Calculations on ordered Si$_{0.5}$Ge$_{0.5}$ (space group R$\bar{3}$m) (+2% isotropic strain within the (10$\bar{1}$0) plane) with DFT-PBE yield a strain normal to the (10-10) plane of -0.889 %.

With DFT-PBE, we obtain for ordered Hg$_{0.75}$Cd$_{0.25}$ (space group P6$_{3}$/mmc) (at the lattice parameters of Ag$_{3}$Cd) (remark: doubtful) a density of states within about 0.2 eV of the Fermi level of 0.273 states/eV per atom.